Computed values

With PBE, we obtain for BeSiP2 (space group I-42d) a bulk modulus of 94 GPa.
With PBE, we obtain for intermetallic Ru4Os2Cu3 (space group P-3m1, No. 164) a bulk modulus of 243 GPa.
Calculations on molybdenum technetium nitride (MoTc4N3) (space group P-6m2, No. 187) with r²SCAN yield a bulk modulus of 365 GPa.
Calculations on rubidium platinum carbide (Rb2PtC2) (space group P-3m1, No. 164) with r2SCAN+rVV10 yield a bulk modulus of 43 GPa.